DFT results

- amorphous In-Ga-Zn oxide (In:Ga:Zn = 2:1:2), In atom (neighbours O at 2.00, 2.05, 2.08 and 2.10 Å; nearest metal Ga at 3.39 Å; 3.41 Å from the defect) at interstitial H (charge 0; as H on metal; nearest metals Zn at 1.7 Å, Ga at 3.0 Å, Zn at 3.4 Å, In at 3.4 Å and In at 3.5 Å): r2SCAN (remark: a learned potential made the glass; the structure isn't a minimum in HSE06; this form is never the stable one in HSE06) s contribution to the local spin moment in the PAW sphere -0.001 electrons, p-projected spin density integrated over the atomic PAW sphere -0.001 electrons, d spin density integrated over the atom's PAW sphere 0.000 electrons
- amorphous oxide with a metal composition of In:Ga:Zn = 1:4:1, Ga atom (neighbours O at 1.82, 1.83 and 1.89 Å; nearest metal Ga at 2.89 Å; 1.87 Å from the defect) at an O vacancy (charge +1; the missing O was bonded to 3 Ga; nearest metals Ga at 1.7 Å, Ga at 1.9 Å, Ga at 2.6 Å, Zn at 3.4 Å and Ga at 3.4 Å): HSE06 on r2SCAN geometries (remark: a learned potential made the glass; this form is never the stable one in HSE06) s contribution to the local spin moment in the PAW sphere 0.031 electrons, p-projected spin density integrated over the atomic PAW sphere 0.057 electrons, d spin density integrated over the atom's PAW sphere 0.015 electrons
- amorphous oxide with a metal composition of In:Ga:Zn = 1:1:2, Zn atom (neighbours O at 1.87, 1.96 and 1.99 Å; nearest metal Zn at 2.73 Å; 4.22 Å from the defect) at an O vacancy holding one H (charge 0; as H on metal; the missing O was bonded to 1 Ga and 2 Zn; nearest metals Ga at 1.8 Å, Zn at 2.1 Å, Zn at 2.7 Å, Zn at 2.8 Å and Zn at 3.7 Å): r2SCAN (remark: a learned potential made the glass; it may ionize in a larger cell; this form is never the stable one in HSE06) s contribution to the local spin moment in the PAW sphere 0.025 electrons, p-projected spin density integrated over the atomic PAW sphere 0.028 electrons, d spin density integrated over the atom's PAW sphere 0.014 electrons
- amorphous gallium zinc oxide with an atomic Ga:Zn ratio of 1:2, Ga atom (neighbours O at 1.79, 1.83 and 1.85 Å; nearest metal Ga at 2.88 Å; 1.65 Å from the defect) at an O vacancy (charge +1; the missing O was bonded to 3 Ga; nearest metals Ga at 1.6 Å, Ga at 1.9 Å, Ga at 2.4 Å, Zn at 3.5 Å and Zn at 3.7 Å): r2SCAN (remark: a learned potential made the glass; this form is never the stable one in HSE06) s contribution to the local spin moment in the PAW sphere 0.047 electrons, p-projected spin density integrated over the atomic PAW sphere 0.076 electrons, d spin density integrated over the atom's PAW sphere 0.014 electrons
- amorphous oxide with a metal composition of In:Ga:Zn = 2:1:1, O atom (neighbours Zn at 2.00 Å (which has 4 O), Zn at 2.04 Å (4 O), In at 2.07 Å (4 O), In at 2.43 Å (5 O); 3.27 Å from the defect) at an O vacancy (charge +1; the missing O was bonded to 2 In and 2 Zn; nearest metals In at 2.1 Å, Zn at 2.2 Å, In at 2.3 Å, Zn at 2.5 Å and Zn at 3.5 Å): LAK on r2SCAN geometries (remark: a learned potential made the glass; it may ionize in a larger cell; this form is never the stable one in HSE06) s contribution to the local spin moment in the PAW sphere 0.005 electrons, p-projected spin density integrated over the atomic PAW sphere 0.066 electrons
- amorphous oxide with a metal composition of In:Ga:Zn = 1:3:2, In atom (neighbours O at 2.04, 2.17, 2.25 and 2.40 Å; nearest metal Zn at 3.09 Å; 1.6 Å from the defect) with the most spin in its sphere at an O vacancy (charge +1; the missing O was bonded to 2 In and 1 Ga; nearest metals In at 1.6 Å, In at 2.3 Å, Ga at 2.8 Å, Zn at 3.3 Å and Ga at 3.4 Å): HSE06 on r2SCAN geometries (remark: a learned potential made the glass; this form is never the stable one in HSE06) s contribution to the local spin moment in the PAW sphere 0.161 electrons, p-projected spin density integrated over the atomic PAW sphere 0.091 electrons, d spin density integrated over the atom's PAW sphere 0.004 electrons
- amorphous gallium zinc oxide with an atomic Ga:Zn ratio of 1:1, O atom (neighbours Ga at 1.87 Å (which has 5 O), Zn at 1.92 Å (4 O), Zn at 1.95 Å (4 O); 5.95 Å from the defect) at an O vacancy holding one H (charge 0; as H on metal; the missing O was bonded to 2 Ga and 1 Zn; nearest metals Zn at 1.8 Å, Ga at 1.9 Å, Zn at 2.5 Å, Ga at 2.8 Å and Ga at 3.3 Å): LAK on r2SCAN geometries (remark: a learned potential made the glass; this form is never the stable one in HSE06) s contribution to the local spin moment in the PAW sphere 0.009 electrons, p-projected spin density integrated over the atomic PAW sphere 0.067 electrons
- amorphous oxide with a metal composition of In:Ga:Zn = 4:2:3, In atom (neighbours O at 2.13, 2.15, 2.16, 2.18, 2.37 and 2.39 Å; nearest metal Zn at 3.19 Å; 4.53 Å from the defect) at interstitial H (charge 0; as H on metal; nearest metals Zn at 1.8 Å, In at 2.0 Å, Zn at 3.1 Å, In at 3.1 Å and Zn at 3.1 Å): LAK on r2SCAN geometries (remark: a learned potential made the glass; the structure isn't a minimum in HSE06; this form is never the stable one in HSE06) s contribution to the local spin moment in the PAW sphere -0.003 electrons, p-projected spin density integrated over the atomic PAW sphere -0.001 electrons, d spin density integrated over the atom's PAW sphere 0.002 electrons
- a-InGaZnO4 (cooling rate 270 K/ps), In atom (neighbours O at 2.07, 2.08, 2.15 and 2.17 Å; nearest metal Zn at 2.91 Å; 4.4 Å from the defect) at an O vacancy (charge +1; the missing O was bonded to 2 In and 1 Ga; nearest metals In at 2.0 Å, In at 2.1 Å, Ga at 2.3 Å, Ga at 3.5 Å and In at 3.8 Å): HSE06 on r2SCAN geometries (remark: a learned potential made the glass; this form is never the stable one in HSE06) s contribution to the local spin moment in the PAW sphere 0.006 electrons, p-projected spin density integrated over the atomic PAW sphere 0.002 electrons, d spin density integrated over the atom's PAW sphere 0.000 electrons
- amorphous indium gallium oxide with an atomic In:Ga ratio of 1:2, O atom (neighbours Ga at 1.79 Å (which has 3 O), In at 2.12 Å (5 O), In at 2.22 Å (7 O); 2.72 Å from the defect) at an O vacancy (charge +1; the missing O was bonded to 2 Ga; nearest metals Ga at 1.7 Å, Ga at 1.9 Å, Ga at 2.6 Å, In at 3.3 Å and In at 3.6 Å): LAK on r2SCAN geometries (remark: a learned potential made the glass; this form is never the stable one in HSE06) s contribution to the local spin moment in the PAW sphere 0.006 electrons, p-projected spin density integrated over the atomic PAW sphere 0.078 electrons
- amorphous indium gallium oxide with an atomic In:Ga ratio of 1:5, Ga atom (neighbours O at 1.78, 1.81 and 1.87 Å; nearest metal Ga at 2.80 Å; 1.93 Å from the defect) at an O vacancy (charge +1; the missing O was bonded to 3 Ga; nearest metals Ga at 1.7 Å, Ga at 1.9 Å, Ga at 2.3 Å, In at 3.5 Å and Ga at 3.7 Å): LAK on r2SCAN geometries (remark: a learned potential made the glass; this form is never the stable one in HSE06) s contribution to the local spin moment in the PAW sphere 0.030 electrons, p-projected spin density integrated over the atomic PAW sphere 0.061 electrons, d spin density integrated over the atom's PAW sphere 0.018 electrons
- amorphous Ga2O3, Ga atom (neighbours O at 1.84, 1.86 and 1.89 Å; H at 1.81 Å; nearest metal Ga at 2.73 Å; 1.75 Å from the defect) at an O vacancy holding one H (charge 0; as H on metal; the missing O was bonded to 3 Ga; nearest metals Ga at 1.7 Å, Ga at 1.8 Å, Ga at 1.9 Å, Ga at 3.3 Å and Ga at 3.3 Å): LAK on r2SCAN geometries (remark: a learned potential made the glass; this form is never the stable one in HSE06) s contribution to the local spin moment in the PAW sphere 0.015 electrons, p-projected spin density integrated over the atomic PAW sphere 0.020 electrons, d spin density integrated over the atom's PAW sphere 0.013 electrons
- amorphous indium gallium oxide with an atomic In:Ga ratio of 2:1, Ga atom (neighbours O at 1.86, 1.86, 1.86 and 2.15 Å; nearest metal Ga at 2.88 Å; 1.82 Å from the defect) at an O vacancy (charge +1; the missing O was bonded to 2 In and 2 Ga; nearest metals Ga at 1.8 Å, Ga at 1.9 Å, In at 2.6 Å, In at 2.9 Å and Ga at 3.4 Å): HSE06 on r2SCAN geometries (remark: a learned potential made the glass; this form is never the stable one in HSE06) s contribution to the local spin moment in the PAW sphere 0.018 electrons, p-projected spin density integrated over the atomic PAW sphere 0.036 electrons, d spin density integrated over the atom's PAW sphere 0.013 electrons
- amorphous In-Ga oxide (In:Ga = 3:1), O atom (neighbours In at 2.06 Å (which has 4 O), In at 2.14 Å (5 O), In at 2.30 Å (6 O), In at 2.41 Å (6 O); 2.82 Å from the defect) at an O vacancy (charge +1; the missing O was bonded to 3 In; nearest metals In at 2.1 Å, In at 2.3 Å, In at 2.4 Å, In at 2.8 Å and Ga at 3.7 Å): r2SCAN (remark: a learned potential made the glass; it may ionize in a larger cell; this form is never the stable one in HSE06) s contribution to the local spin moment in the PAW sphere 0.008 electrons, p-projected spin density integrated over the atomic PAW sphere 0.057 electrons
- amorphous gallium zinc oxide with an atomic Ga:Zn ratio of 1:5, Zn atom (neighbours O at 1.94, 1.96, 2.00 and 2.09 Å; nearest metal Ga at 2.86 Å; 4.67 Å from the defect) at an O vacancy holding one H (charge 0; as H on metal; the missing O was bonded to 1 Ga and 3 Zn; nearest metals Ga at 1.7 Å, Zn at 2.1 Å, Zn at 2.1 Å, Zn at 2.5 Å and Ga at 3.2 Å): LAK on r2SCAN geometries (remark: a learned potential made the glass; this form is never the stable one in HSE06) s contribution to the local spin moment in the PAW sphere 0.001 electrons, p-projected spin density integrated over the atomic PAW sphere 0.001 electrons, d spin density integrated over the atom's PAW sphere 0.001 electrons
- amorphous oxide with a metal composition of In:Ga:Zn = 1:2:1, O atom (neighbours Ga at 1.82 Å (which has 3 O), Zn at 1.89 Å (5 O), Zn at 1.93 Å (4 O); 2.41 Å from the defect) at an O vacancy (charge +1; the missing O was bonded to 1 In, 2 Ga and 1 Zn; nearest metals Ga at 1.8 Å, In at 1.9 Å, Ga at 2.1 Å, Zn at 2.5 Å and Zn at 3.5 Å): LAK on r2SCAN geometries (remark: a learned potential made the glass; this form is never the stable one in HSE06) s contribution to the local spin moment in the PAW sphere 0.004 electrons, p-projected spin density integrated over the atomic PAW sphere 0.055 electrons